Computed values

Li2V2Se5S (P1); GGA-PBEsol (remark: doubtful: it relaxed to a cell whose proportions differ from the given one's by over 8%); electron effective mass 1.47 m_e
CsNbO3 (R3m); MACE-MPA-0 (machine-learned potential); lowest optical phonon at the zone centre (negative if imaginary) 144.4 cm⁻¹
CsI3 (R-3m); r²SCAN; highest zone-centre vibration of the computed cell 138.6 cm⁻¹
Mg2Au4Se3S5 (P1); r²SCAN; highest zone-centre vibration of the computed cell 358.3 cm⁻¹; energy of mixing from MgAu2Se4 and MgAu2S4 in the I41/a structure 2.576 meV/atom
ordered CdS0.75Se0.125Te0.125 (R3m), +1% [0001] uniaxial strain; GGA-PBEsol; lowest optical phonon at the zone centre (negative if imaginary) 17.11 cm⁻¹
Cr5Mo (C2/m); HSE; density of states within about 0.2 eV of the Fermi level 0.443 states/eV per atom
Y2Pt3NiAl2 (P3m1); N12-SX; density of states within about 0.2 eV of the Fermi level 0.424 states/eV per atom
GaPbSc3 (Pm-3m); PET-OMAD-S (machine-learned potential) (remark: without LO-TO splitting); highest zone-center phonon 351 cm-1
Cs2KGaF6 (Fm-3m); GGA-PBEsol (remark: without LO-TO splitting); highest zone-center phonon 508 cm-1
3R-molybdenum disulfide (R3m), +2% [1-100] uniaxial strain; HSE06+D3; lowest optical phonon at the zone centre (negative if imaginary) 297.0 cm⁻¹
Cd6SeTe5 (Pmm2); GGA-PBEsol; formation energy -0.41 eV/atom
ordered LiTlS0.5Te1.5 (C2); optB88-vdW; hole mass (harmonic mean over directions) 0.239 m_e
Cu3Au-type MgPt3; r²SCAN; resistivity at 300 K 13.4 μΩ cm
Ag2CdGeS4 (I-4), biaxially strained by +1.5% in the (001) plane; PBEsol+D3(BJ); energy relative to the unstrained cell 1.385 meV/atom; mean in-plane stress, positive in tension 0.688 GPa
Hg2SnGeP4 (I-4); OFR2; formation energy 0.01 eV/atom
AgCsKSb (P21/m), biaxially strained by -2.4% in the (001) plane; vdW-DF-cx; volume 36.0 Å³/atom